compound & system & functional & remark & initial-state O 1s binding-energy shift (relative to its element's mean in the defect-free film) [eV] & initial-state O 1s binding-energy shift (relative to the same atom without the defect) [eV] \\
\hline
non-crystalline In–Ga–Zn oxide with [In]:[Ga]:[Zn] = 1:1:4 & O atom (bonded to 1 Ga and 2 Zn; 3.08 Å from the defect) at an O vacancy (charge 0; the missing O was bonded to 4 Zn; nearest metals Zn at 1.6 Å, Zn at 1.7 Å, Zn at 1.8 Å, Zn at 1.8 Å and Ga at 3.5 Å) & r2SCAN & not checked against measurements; a learned potential made the glass; with the core hole its sign may differ & 0.02 & 0.07 \\